Within CCSD(T)//ωB97X-D3(BJ), e + BrCl → Br+ + Cl- + e (ion-pair production, gas phase) (remark: not checked against measurements) is found to have a thermodynamic threshold energy at 0 K of 10.27 eV.

Within B2GP-PLYP-D3(BJ)//ωB97X-D3(BJ), the reaction CoO(OH)(g) + e⁻ → Co(OH)⁺(g) + O⁻(g) + e⁻ (remark: not checked against measurements) is found to have a thermodynamic threshold energy at 0 K of 11.22 eV.

Within CCSD(T)//ωB97X-D3(BJ), F⁺ fragment ion production via e⁻ + GaFBr → GaBr + F⁺ + 2e⁻ in the gas phase (remark: not checked against measurements) is found to have a thermodynamic threshold energy at 0 K of 20.46 eV.

the gas-phase dissociative ionization e⁻ + nPr → C2H4 + CH3⁺ + 2 e⁻ (parent molecule: propyl radical) was studied in PBE0-D3(BJ)//ωB97X-D3(BJ) (remark: not checked against measurements), where its thermodynamic threshold energy at 0 K equals 11.17 eV.

Within B2GP-PLYP-D3(BJ)//ωB97X-D3(BJ), dissociative electron attachment to gas-phase SiFBr₂ yielding Br⁻ and SiFBr (remark: not checked against measurements) is found to have a thermodynamic threshold energy at 0 K of -1.14 eV.

Within PBE0-D3(BJ)//ωB97X-D3(BJ), ReOF₄⁺ formation from gas-phase ReOF₅ (e⁻ + ReOF₅ → ReOF₄⁺ + F + 2e⁻) (remark: not checked against measurements) is found to have a thermodynamic threshold energy at 0 K of 13.14 eV.

Within r2SCAN-D4//ωB97X-D3(BJ), the gas-phase dissociative electron attachment e⁻ + SnCl2(NMe2)2 → SnCl(NMe2)2⁻ + Cl (remark: not checked against measurements) is found to have a thermodynamic threshold energy at 0 K of 0.95 eV.

dissociative attachment (e + CrH → Cr⁻ + H, gas phase) was studied in CCSD(T)//ωB97X-D3(BJ) (remark: not checked against measurements), where its thermodynamic threshold energy at 0 K equals 1.59 eV.

Within ωB97M-V//ωB97X-D3(BJ), the gas-phase dissociative ionization e⁻ + nPrNH2 → CH3CH2CHNH2⁺ + H + 2 e⁻ (parent molecule: propylamine) is found to have a thermodynamic threshold energy at 0 K of 9.34 eV.

Within r2SCAN-D4//ωB97X-D3(BJ), H⁺ fragment ion production via e⁻ + CHClI₂ → CClI₂ + H⁺ + 2e⁻ in the gas phase is found to have a thermodynamic threshold energy at 0 K of 17.24 eV.

the gas-phase electron-impact dissociative ionization e + TaCl₄(NH₂) → TaCl₄⁺ + NH₂ + 2e was studied in r2SCAN-D4//ωB97X-D3(BJ) (remark: not checked against measurements), where its thermodynamic threshold energy at 0 K equals 10.63 eV.

Within ωB97M-V//ωB97X-D3(BJ), the gas-phase dissociative electron attachment e⁻ + SiMe(SH) → Si(SH) + CH3⁻ (remark: not checked against measurements) is found to have a thermodynamic threshold energy at 0 K of 3.09 eV.

the gas-phase dissociative electron attachment e⁻ + SiH2(NHtBu) → SiH(NHtBu)⁻ + H was studied in ωB97M-V//ωB97X-D3(BJ) (remark: not checked against measurements), where its thermodynamic threshold energy at 0 K equals 2.11 eV.

the gas-phase dissociative electron attachment e⁻ + ZnMe(NEtMe) → Zn(NEtMe) + CH3⁻ was studied in r2SCAN-D4//ωB97X-D3(BJ) (remark: not checked against measurements), where its thermodynamic threshold energy at 0 K equals 3.18 eV.

the reaction IrO₂Br(g) + e⁻ → IrO₂⁺(g) + Br⁻(g) + e⁻ was studied in r2SCAN-D4//ωB97X-D3(BJ) (remark: not checked against measurements), where its thermodynamic threshold energy at 0 K equals 10.40 eV.

Within PBE0-D3(BJ)//ωB97X-D3(BJ), the gas-phase dissociative electron attachment e⁻ + PH2(iPr) → PH(iPr) + H⁻ (remark: not checked against measurements) is found to have a thermodynamic threshold energy at 0 K of 2.72 eV.

the gas-phase dissociative ionization e⁻ + SnMe3(OPh) → SnMe3⁺ + OPh + 2 e⁻ was studied in PBE0-D3(BJ)//ωB97X-D3(BJ) (remark: not checked against measurements), where its thermodynamic threshold energy at 0 K equals 9.11 eV.

the gas-phase dissociative electron attachment e⁻ + In(OEt)3 → In(OEt)2 + OEt⁻ was studied in B2GP-PLYP-D3(BJ)//ωB97X-D3(BJ) (remark: not checked against measurements), where its thermodynamic threshold energy at 0 K equals 1.35 eV.

the gas-phase ion-pair formation e⁻ + SiMe2(OEt) → SiMe2⁻ + OEt⁺ (rearranged) + e⁻ was studied in r2SCAN-D4//ωB97X-D3(BJ) (remark: not checked against measurements), where its thermodynamic threshold energy at 0 K equals 9.61 eV.

Within PBE0-D3(BJ)//ωB97X-D3(BJ), the gas-phase dissociative electron attachment e⁻ + Si(CH2SiMe3)F3 → Si(CH2SiMe3)F2 + F⁻ (remark: not checked against measurements) is found to have a thermodynamic threshold energy at 0 K of 3.54 eV.

the gas-phase dissociative ionization e⁻ + WO2(OH)(OtBu) → WO(OH)(OtBu) + O⁺ + 2 e⁻ was studied in r2SCAN-D4//ωB97X-D3(BJ) (remark: not checked against measurements), where its thermodynamic threshold energy at 0 K equals 21.03 eV.

Within r2SCAN-D4//ωB97X-D3(BJ), the gas-phase dissociative ionization e⁻ + MgH(NMe2) → Mg(NMe2) + H⁺ + 2 e⁻ (remark: not checked against measurements) is found to have a thermodynamic threshold energy at 0 K of 16.42 eV.

the gas-phase electron-impact dissociative ionization e + HfF₄(OH₂) → HfF₄⁺ + H₂O + 2e was studied in PBE0-D3(BJ)//ωB97X-D3(BJ) (remark: not checked against measurements), where its thermodynamic threshold energy at 0 K equals 14.55 eV.

the EI fragmentation W(CO)₄(PH₃) + e⁻ → [PH₃]⁺ + W(CO)₄ + 2e⁻ (gas phase) was studied in B2GP-PLYP-D3(BJ)//ωB97X-D3(BJ) (remark: not checked against measurements), where its thermodynamic threshold energy at 0 K equals 11.47 eV.